Calculations on In_Al (next to 12 Al) in Al2Zn (P-3m1, No. 164) (1 in 16) with PBEsol yield a cell length a of 2.867 angstrom, a c-axis lattice parameter of 13.47 angstrom, an average distance from the impurity site to the 12 nearest atoms of 2.902 angstrom and a volume change per atom of 2.588 %.

With SevenNet-l3i5 (machine-learned potential), we obtain for Cs2SiCl2F4 (I4/mmm) (remark: doubtful: it relaxed to a cell whose proportions differ from the given one's by over 8%) a volume of 24.9 Å^3/atom.